| crystal | symmetry | theory | remark | mixing enthalpy with respect to P-3m1 MnNiS2O8 and P-3m1 MnPtS2O8 [meV atom⁻¹] |
|---|---|---|---|---|
| Mn2NiPtS4O16 | C2/m | HSE06 | doubtful: it includes the strain energy of another functional's geometry | 7.276 |